DFT results

compound & case & functional & remark & min. Si-Cl bond distance [Å] & longest Si-Cl bond distance [Å] & adsorbate–substrate bond distance d(Si–O) [Å] & vertical distance above the highest heavy atom of the adsorbate-free surface [Å] \\
\hline
bare MgO(100) & Si atom (in Cl3Si; bonded to 3 Cl, and to O of the surface) of the adsorbed product of the step Si2Cl6 → SiCl3* + SiCl3* (SiCl3 = trichlorosilyl), coverage 0.71 per nm² & r2SCAN+rVV10 & the product may have lower forms & 2.03 & 2.07 & 1.62 & 2.3 \\